First-principles data

PBEsol, quasi-harmonic to first order gives spinel MgSc2S4 an orientationally averaged linear TEC α at room temperature (GGA-PBEsol) of 7.1 ×10⁻⁶ K⁻¹, a linear thermal expansivity α averaged from 300 K to 1000 K using the PBEsol functional of 8.0 ×10⁻⁶ K⁻¹, an average Grüneisen parameter at room temperature (PBEsol) of 0.90 and a thermal pressure coefficient αK_T at room temperature (PBEsol) of 1.57 MPa/K. PBEsol, quasi-harmonic to first order predicts that BaTaNbO6 (space group P3c1) has an orientationally averaged linear TEC α at room temperature (GGA-PBEsol) of 4.9 ×10⁻⁶ K⁻¹, a linear thermal expansivity α averaged from 300 K to 1000 K using the PBEsol functional of 5.9 ×10⁻⁶ K⁻¹, an average Grüneisen parameter at room temperature (PBEsol) of 0.58 and a thermal pressure coefficient αK_T at room temperature (PBEsol) of 1.19 MPa/K. PBEsol, quasi-harmonic to first order gives Nd3Gd(BO3)4 (space group Pm) an orientationally averaged linear TEC α at room temperature (GGA-PBEsol) of 14.1 ×10⁻⁶ K⁻¹, a linear thermal expansivity α averaged from 300 K to 1000 K using the PBEsol functional of 15.3 ×10⁻⁶ K⁻¹, an average Grüneisen parameter at room temperature (PBEsol) of 2.00 and a thermal pressure coefficient αK_T at room temperature (PBEsol) of 4.88 MPa/K. PBEsol, quasi-harmonic to first order predicts that CdIn (space group P4/mmm) has an orientationally averaged linear TEC α at room temperature (GGA-PBEsol) of 35.4 ×10⁻⁶ K⁻¹, an average Grüneisen parameter at room temperature (PBEsol) of 2.75 and a thermal pressure coefficient αK_T at room temperature (PBEsol) of 4.87 MPa/K. In experiments on HoBi (Fm-3m), the linear thermal expansion coefficient is 10.5 10⁻⁶/K (300 K). PBEsol, quasi-harmonic to first order gives NaCl-type HoBi an orientationally averaged linear TEC α at room temperature (GGA-PBEsol) of 11.1 ×10⁻⁶ K⁻¹, a linear thermal expansivity α averaged from 300 K to 1000 K using the PBEsol functional of 11.2 ×10⁻⁶ K⁻¹, an average Grüneisen parameter at room temperature (PBEsol) of 1.46 and a thermal pressure coefficient αK_T at room temperature (PBEsol) of 2.01 MPa/K. PBEsol, quasi-harmonic to first order gives delta-YH2 (space group Fm-3m) an orientationally averaged linear TEC α at room temperature (GGA-PBEsol) of 7.0 ×10⁻⁶ K⁻¹, a linear thermal expansivity α averaged from 300 K to 1000 K using the PBEsol functional of 12.2 ×10⁻⁶ K⁻¹ and an average Grüneisen parameter at room temperature (PBEsol) of 1.03. PBEsol, quasi-harmonic to first order gives ZnNi4O5 (space group I4/m) an orientationally averaged linear TEC α at room temperature (GGA-PBEsol) of 11.0 ×10⁻⁶ K⁻¹, a linear thermal expansivity α averaged from 300 K to 1000 K using the PBEsol functional of 12.5 ×10⁻⁶ K⁻¹, an average Grüneisen parameter at room temperature (PBEsol) of 1.74 and a thermal pressure coefficient αK_T at room temperature (PBEsol) of 6.86 MPa/K. PBEsol, quasi-harmonic to first order gives LiCu2Zn3 (space group P-3m1) an orientationally averaged linear TEC α at room temperature (GGA-PBEsol) of 20.5 ×10⁻⁶ K⁻¹, an average Grüneisen parameter at room temperature (PBEsol) of 2.01 and a thermal pressure coefficient αK_T at room temperature (PBEsol) of 6.18 MPa/K. PBEsol, quasi-harmonic to first order predicts that CuGaGe2P4 (space group I-4) has an orientationally averaged linear TEC α at room temperature (GGA-PBEsol) of 5.9 ×10⁻⁶ K⁻¹, a linear thermal expansivity α averaged from 300 K to 1000 K using the PBEsol functional of 6.8 ×10⁻⁶ K⁻¹, an average Grüneisen parameter at room temperature (PBEsol) of 0.82 and a thermal pressure coefficient αK_T at room temperature (PBEsol) of 1.54 MPa/K. PBEsol, quasi-harmonic to first order gives Li2TmTl5 (space group P4/mmm) an orientationally averaged linear TEC α at room temperature (GGA-PBEsol) of 29.1 ×10⁻⁶ K⁻¹ and an average Grüneisen parameter at room temperature (PBEsol) of 2.00. PBEsol, quasi-harmonic to first order predicts that Li3AcBi2 (space group P-3m1) has an orientationally averaged linear TEC α at room temperature (GGA-PBEsol) of 20.4 ×10⁻⁶ K⁻¹, an average Grüneisen parameter at room temperature (PBEsol) of 1.49 and a thermal pressure coefficient αK_T at room temperature (PBEsol) of 2.26 MPa/K. PBEsol, quasi-harmonic to first order gives Li6AuZn (space group Pm-3) an orientationally averaged linear TEC α at room temperature (GGA-PBEsol) of 36.5 ×10⁻⁶ K⁻¹, an average Grüneisen parameter at room temperature (PBEsol) of 1.31 and a thermal pressure coefficient αK_T at room temperature (PBEsol) of 3.07 MPa/K. PBEsol, quasi-harmonic to first order gives YZn4Al4P8 (space group P-3m1) an orientationally averaged linear TEC α at room temperature (GGA-PBEsol) of 6.0 ×10⁻⁶ K⁻¹, a linear thermal expansivity α averaged from 300 K to 1000 K using the PBEsol functional of 7.0 ×10⁻⁶ K⁻¹, an average Grüneisen parameter at room temperature (PBEsol) of 0.80 and a thermal pressure coefficient αK_T at room temperature (PBEsol) of 1.47 MPa/K. PBEsol, quasi-harmonic to first order gives fluorite-type ScH2 (space group Fm-3m) an orientationally averaged linear TEC α at room temperature (GGA-PBEsol) of 7.3 ×10⁻⁶ K⁻¹, a linear thermal expansivity α averaged from 300 K to 1000 K using the PBEsol functional of 13.2 ×10⁻⁶ K⁻¹ and an average Grüneisen parameter at room temperature (PBEsol) of 1.06. PBEsol, quasi-harmonic to first order predicts that YbPd (space group Pm-3m) has an orientationally averaged linear TEC α at room temperature (GGA-PBEsol) of 15.4 ×10⁻⁶ K⁻¹, a linear thermal expansivity α averaged from 300 K to 1000 K using the PBEsol functional of 15.8 ×10⁻⁶ K⁻¹, an average Grüneisen parameter at room temperature (PBEsol) of 1.75 and a thermal pressure coefficient αK_T at room temperature (PBEsol) of 3.72 MPa/K. As measured, Ag2Al (P63/mmc) has a linear thermal expansion coefficient of 23 10⁻⁶/K (293 K, polycrystalline average derived from measured a- and c-axis expansion, X-ray diffraction). PBEsol, quasi-harmonic to first order predicts that Ag2Al (space group Pnma) has an orientationally averaged linear TEC α at room temperature (GGA-PBEsol) of 17.9 ×10⁻⁶ K⁻¹, a linear thermal expansivity α averaged from 300 K to 1000 K using the PBEsol functional of 18.4 ×10⁻⁶ K⁻¹, an average Grüneisen parameter at room temperature (PBEsol) of 2.43 and a thermal pressure coefficient αK_T at room temperature (PBEsol) of 5.99 MPa/K.